Computed values

Compound, System, Functional, Remark, Result
Mg replacing Al near the interface of an amorphous Al2O3 layer on amorphous InGaZnO4, "interface 2, depth 0.5 Å into a-Al2O3, 4 oxygen neighbors", TASK, one site in one model; a metastable level in HSE06; the glass itself may hold the carrier; not converged with the cell's size; the same calculation in HSE06 missed its lab check, (0/-1) charge transition level above the VBM of amorphous InGaZnO4 0.42 eV
interstitial O near the a-SiO2/a-InGaZnO4 interface, "4.7 Å into amorphous InGaZnO4 from interface 1, bonded to 1 Ga + 1 In + 1 O at charge +2 and to 2 Ga + 2 In at charge -2", TASK, one site in one model; one charge is only metastable; the glass itself may hold the carrier; its depth differs with its charge; the same calculation in HSE06 missed its lab check, (+2/+1) charge transition level above the VBM of amorphous InGaZnO4 -0.06 eV
O vacancy with added S near the amorphous HfO2/amorphous InGaZnO4 interface, "d_int = 0.8 Å (in a-InGaZnO4, from interface #1)", HISS, one site in one model; a metastable level in HSE06; the passivant doesn't stay bonded at the defect; includes a wider rearrangement of the stack; an unsure charge correction; the same calculation in HSE06 missed its lab check, (+5/+4) charge transition level above the VBM of amorphous InGaZnO4 2.00 eV